Computed values

Compound, Symmetry, Functional, RI at 589 nm (along a), Refractive index nb at 589 nm, Refractive index at 589 nm for light polarized along c
NaNb2O4(PO4), P212121, r²SCAN shifted to the HSE06 gap, 2.05, 2.03, 1.95